Calculated properties

[DD-PBE0 on HSE06 geometries] wurtzite GaN in P63mc, Na on Ga's site, charge 0, spin 1, about Cs symmetry, nucleus: Ga with 4 N at 1.93 to 1.96 Å, 1.96 Å from the atom with the most spin, mean of 2 alike (remark: the isotropic part lacks core polarization): isotropic ⁶⁹Ga hyperfine coupling a = -44.3 MHz, axial ⁶⁹Ga hyperfine coupling b (A∥ = a + 2b) = 1.22 MHz
[harmonic transition-state theory on r2SCAN+rVV10//rev-vdW-DF2] scission of surface-bound H₂ to 2 surface-bound H atoms on the Ni/Si termination of NiSi(111) (remark: the same calculation in rev-vdW-DF2 missed its lab check on barriers): log10 of the forward rate constant in s⁻¹ (200 °C) = 8.8, log10 of the forward rate constant in s⁻¹ (300 °C) = 8.9, log10 of the forward rate constant in s⁻¹ (400 °C) = 8.9, log10 of the backward rate constant in s⁻¹ (300 °C, per site at unit coverages) = 0.4, log10 of the reaction probability per collision from the gas (300 °C) = -2.1